Formula  Space group  Case  Method  Remark  Result
the aqueous cleavage of the Si-O bond of Si(OH)3-OSi(OH)3 (a cluster model of SiO2) by H3PO4  -  1 further explicit water, etchant at 1 mol/L, associative path  ωB97M-V/SMD//B3LYP-D4  this method missed its lab check  electronic energy of the product complex relative to the separated reactants -49.8 kJ/mol
GaAs (gallium arsenide)  -  substitutional platinum impurity at the gallium site (Pt_Ga), charge -2, spin 1/2, about Cs symmetry, nucleus: Ga with 4 As at 2.43 to 2.47 Å, 3.84 Å from the atom with the most spin, mean of 2 alike  r2SCAN on HSE06 geometries  the isotropic part lacks core polarization; in a test radical the isotropic part was over 25% off the all-electron value  isotropic ⁶⁹Ga hyperfine coupling a 128 MHz; axial ⁶⁹Ga hyperfine coupling b (A∥ = a + 2b) 5.66 MHz
amorphous InGaO_x (In/Ga = 1/1)  -  O atom (bonded to 1 In and 2 Ga; 3.96 Å from the defect) at an O vacancy (charge +2; the missing O was bonded to 3 In and 1 Ga; nearest metals In at 2.1 Å, Ga at 2.2 Å, In at 2.3 Å, In at 2.6 Å and Ga at 3.4 Å)  r2SCAN  not checked against measurements; a learned potential made the glass; without the cell's charged background, about 0.2 eV higher per unit of positive charge; with the core hole its sign may differ  initial-state O 1s binding-energy shift (relative to its element's mean in the defect-free film) 0.36 eV; initial-state O 1s binding-energy shift (relative to the same atom without the defect) 0.35 eV
elementary step CH2NCH2* + * → CH2NCH* + H* on Pt(111)  -  -  harmonic transition-state theory on RPBE//rev-vdW-DF2  -  log10 of the forward rate constant in s⁻¹ (200 °C) 6.5; log10 of the forward rate constant in s⁻¹ (300 °C) 7.7; log10 of the forward rate constant in s⁻¹ (400 °C) 8.6; log10 of the backward rate constant in s⁻¹ (300 °C, per site at unit coverages) 5.3
amorphous In-Zn oxide (In:Zn = 2:1)  -  In atom (with a share of the trapped electrons; neighbours O at 2.11, 2.21, 2.27 and 2.52 Å; nearest metal In at 2.86 Å; 1.65 Å from the defect) at an O vacancy (charge 0; the missing O was bonded to 3 In and 1 Zn; nearest metals In at 1.6 Å, Zn at 1.8 Å, In at 2.0 Å, In at 2.9 Å and In at 3.7 Å)  HSE06 on r2SCAN geometries  such values missed their lab check, which had only other elements; a learned potential made the glass; includes a lasting rearrangement of the glass; the sign means little, as η is near 1  quadrupole coupling C_Q of ¹¹⁵In -332 MHz; field-gradient asymmetry η 0.99
AlCl3* dissociation to AlCl2* and Cl* on the Al/Co-terminated CoAl(110) surface with 17.6 preadsorbed Co atoms per nm²  -  A = 0.91 nm²  optB88-vdW//rev-vdW-DF2  the same calculation in rev-vdW-DF2 missed its lab check on clean surfaces' barriers; an adsorbed state may be short-lived; it may split as it lands; no saddle was found on the path; further bonds break past the saddle  energy of the proposed path's top above the adsorbed reactant 0.20 eV
wurtzite GaN  P63mc  Mn on Ga's site next to interstitial N, in its lowest form at each charge  HSE06  not checked against measurements  change in formation energy at a hydrostatic volume change of -1.5% (charge 0) 226 meV; change in formation energy at a hydrostatic volume change of +1.5% (charge 0) -221 meV; change in formation energy at -2% biaxial strain in the (001) plane (charge 0) 540 meV; change in formation energy at +2% biaxial strain in the (001) plane (charge 0) -558 meV; change in formation energy at -1% strain under uniaxial stress along [100] in the most favourable orientation (charge 0) 18 meV; change in formation energy at +1% strain under uniaxial stress along [100] in the most favourable orientation (charge 0) -131 meV
o-hafnium oxide  Pca21, #29  substitutional zirconium impurity at the hafnium site (Zr_Hf), charge -1, spin 1/2, about C1 symmetry, nucleus: Zr with 7 O at 2.10 to 2.29 Å, part of the defect and with the most spin  PBEsol on HSE06 geometries  not checked against measurements; the electron may be partly the host's own  quadrupole coupling eQVzz/h of ⁹¹Zr 28.2 MHz
amorphous InZnO_x (In/Zn = 1/2)  -  O atom (bonded to 2 In and 1 Zn; 3.90 Å from the defect) at an O vacancy with one H 2.6 Å away (charge -1; as H on metal; the missing O was bonded to 2 In and 1 Zn; the metals nearest to the vacant site are Zn at 1.7 Å, In at 1.7 Å, In at 1.9 Å, In at 3.2 Å and Zn at 3.7 Å)  HSE06 on r2SCAN geometries  such values missed their lab check; a learned potential made the glass; metals trap two of the electrons, and in HSE06 such forms are almost never as stable as charge +1  quadrupole coupling C_Q of ¹⁷O 3.19 MHz
the gas-phase dissociative electron attachment e⁻ + Cu(nacnac)(N2) → Cu(N2) + nacnac⁻  -  nacnac: N,N'-dimethyl-2,4-pentanediiminato  ωB97M-V//ωB97X-D3(BJ)  not checked against measurements; a ligand is only loosely held, with no true bond  thermochemical threshold energy at 0 K 2.26 eV
Al(N(CH3)2)I* → AlI* + N(CH3)2* on the Al-terminated D0_23-ZrAl3(110) surface  -  -  RPBE//rev-vdW-DF2  -  activation barrier from the adsorbed reactant 0.80 eV
Cd–S bond cleavage in Cd(OH)(H2O)2-SH (a cluster model of CdS) by OH⁻ in aqueous solution  -  3 extra explicit H2O, [etchant] = 1 M, hydrolysis pathway  B3LYP-D4/C-PCM  this method missed its lab check; the metal has fewer neighbors than in many solids, so may react far more easily than its film; the metal may hold too few waters; ωB97M-V's barriers on metals are below measured ones  Gibbs energy rise at 25 °C (between the two points that set ωB97M-V's barrier) 64.9 kJ/mol
O_i point defect near the interface of a-La2O3 on a-SiO2  -  host: amorphous La2O3, depth from interface 1: 4.4 Å, coordination at charge +2: 2 La + 1 Si, at charge -2: 2 La + 1 Si  TASK  one site in one model; shallow levels aren't counted; includes a wider rearrangement of the stack; the defect moves or rebonds away from this site; its depth differs with its charge  stable charge with the Fermi level at the VBM of amorphous La2O3 2 e; stable charge with the Fermi level at the CBM of amorphous La2O3 -2 e
monoclinic zirconia  P21/c, #14  substitutional niobium impurity at the zirconium site (Nb_Zr), charge 0, spin 1/2, about C1 symmetry, nucleus: O with 1 Nb at 2.00 Å and 2 Zr at 2.10 to 2.15 Å, 2.0 Å from the atom with the most spin  r2SCAN on HSE06 geometries  in a test radical the isotropic part was over 25% off the all-electron value  isotropic ¹⁷O hyperfine coupling a 0.90 MHz; axial ¹⁷O hyperfine coupling b (A∥ = a + 2b) -3.33 MHz
cubic boron nitride  -  boron self-interstitial (B_i), spin-polarized, total moment 0 μB at charge state +1 and 1 μB at charge state 0, not the lowest-energy structure but a metastable one at charge state 0  HISS  other motions may carry the capture; such barriers missed their lab check, and real ones can be far lower  Marcus capture barrier (electron capture at charge +1) 0.24 eV
gas-phase dissociative electron attachment e⁻ + Sc(tBu)Cl2 → ScCl2 + tBu⁻  -  -  B2GP-PLYP-D3(BJ)//ωB97X-D3(BJ)  not checked against measurements  thermochemical threshold energy at 0 K 2.94 eV
(101)-oriented α-cristobalite SiO2 with surface concentrations of 2.4 × 10¹⁴ OSi(CH3)3/cm² and 2.4 × 10¹⁴ OH/cm²  -  O atom (in a molecule with no bond to the surface; bonded to S; one of 2 alike) of intact adsorbed MeSO3H, coverage = 0.61/nm2  HSE06 ΔSCF on r2SCAN+rVV10 geometries  its lab check passed, but had no case like this; one of several forms of this termination  core-level O 1s binding energy (from the vacuum level of the adsorbate-free surface, calibrated to one measured line) 537.24 eV; core-level O 1s binding-energy shift (relative to the substrate's own line) 0.01 eV
hexagonal La2O3  P-3m1  Hf on La's site, net spin 1 μB at charge 0 and 0 μB at charge -1, in a metastable form at charge 0  HISS  one charge is never the lowest (negative U); the host also self-traps holes; such values missed their lab check  emission width at 0 K (hole capture at charge -1) 0.45 eV
MgZnO2 (Pmc2₁) with 3.12% Mo on the Zn site, 6.6×10²⁰ Mo atoms/cm³  -  ordered alloy, periodic array of neutral dopants, at the undoped r2SCAN lattice, site symmetry 1, no spin-orbit coupling  LAK on r2SCAN geometries  not checked against measurements; another form is close in energy, and other methods may prefer it  shift on doping of the lowest level into which the conduction band edge splits (majority spin) -0.338 eV; spectral weight of the lowest level into which the conduction band edge splits (majority spin) 20 %; shift on doping of the second-lowest level into which the conduction band edge splits (majority spin) 0.051 eV; spectral weight of the second-lowest level into which the conduction band edge splits (majority spin) 78 %
TiSi (titanium monosilicide)  Pnma, #62  vacancy-mediated migration of iridium, substituting for Si, with an Si vacancy partner, cell setting b < c < a  r2SCAN  -  Bader charge of Ir (at the transition state) -1.92 e; magnetic moment of Ir (at the transition state) 0.02 μB; relaxation volume (at the transition state) 1.0 Å³; shortest Ir-Si distance (at the transition state) 2.37 Å; shortest Ir-Ti distance (at the transition state) 2.55 Å
the reaction HCOOH* → HCO* + OH* on Rh(111) precovered with 1.9 (EtCp) per nm²  -  1.57 nm² cell  optB88-vdW//rev-vdW-DF2  the same calculation in rev-vdW-DF2 missed its lab check on clean surfaces' barriers; any barrier to entering the layer is left out  energy of the transition state relative to the gas-phase reactant -0.35 eV
MgO (magnesium oxide)  -  titanium-hydrogen pair (Ti_Mg–H_i), charge -1, C3v symmetry, local vibrational mode: the 2nd highest of 2, 2-fold degenerate  r2SCAN  -  share of the mode's kinetic energy (on the defect's H) 0.97
first intermediate of the wet-etch step in which aqueous HF2⁻ breaks the Si-Si bond of SiF3-SiH(SiH3)2 (cluster model of silicon)  -  3 further explicit waters, etchant at 1 mol/L, associative path; at this point: adduct  ωB97M-V/SMD//B3LYP-D4  -  Si-Si Wiberg bond order (bond to the leaving group) 0.87; intrinsic atomic orbital charge on the central Si 1.72 e; intrinsic atomic orbital charge on the leaving Si -0.10 e
amorphous In-Ga oxide (In:Ga = 1:5)  -  O atom (bonded to 3 Ga at 1.82 to 2.00 Å), defect-free, quenched sample 4  HSE06 on r2SCAN geometries  such values missed their lab check; a learned potential made the glass  quadrupole coupling C_Q of ¹⁷O 5.04 MHz